Computed values

[DFT (r2SCAN)] Co3Rb2S4 (space group Ibam): conduction-band effective mass along a = 2.0 mₑ, effective mass of electrons along the crystallographic b axis = 2.5 mₑ, electron effective mass along [001] = 39 mₑ
[r²SCAN+rVV10] vacancy-ordered double perovskite Cs2I6Pd: Pd 4d partial density of states at the Fermi level per eV per Pd atom = 0.034, I 5p partial density of states at the Fermi level per eV per I atom = 0.14
[DFT (r2SCAN)] Be12Nb (space group I4/mmm): CIELAB lightness L* = 76, redness (a*) = 2, yellowness (b*) = 6, CIELAB chroma C* = 6
[DFT (r2SCAN)] AuPd7 (space group Fm-3m): imaginary part of the interband dielectric function at 0.5 eV = 74, imaginary part of the interband dielectric function at 0.75 eV = 46, imaginary part of the interband dielectric function at 1 eV = 37, imaginary part of the interband dielectric function at 1.25 eV = 30, imaginary part of the interband dielectric function at 1.5 eV = 26, imaginary part of the interband dielectric function at 2 eV = 17
[r²SCAN+rVV10] LiPo2Sc (space group P-3m1): shortest Sc–Po distance = 3.02 Å, shortest Li–Po distance = 3.03 Å
[DFT (r2SCAN)] Ag4Ba2InSn3 (space group P-4m2): second-order elastic constant C11 = 88.0 GPa, second-order elastic constant C12 = 23.0 GPa, second-order elastic constant C13 = 44.8 GPa, second-order elastic constant C33 = 78.0 GPa, second-order elastic constant C44 = 21.5 GPa, second-order elastic constant C66 = 18.5 GPa
[DFT (r2SCAN)] CaNNiP (space group P4/nmm): width of the photon-energy range with hyperbolic dispersion = 0.31 eV, absorptive part ε_2 of the interband dielectric function averaged from 800 to 2500 nm = 5.9
[DFT (r2SCAN)] CuIrTi2 (space group P4/mmm): reflectivity for light of wavelength 450 nm = 43 %, reflectivity for light of wavelength 550 nm = 48 %, reflectivity for light of wavelength 633 nm = 51 %, reflectivity for light of wavelength 650 nm = 51 %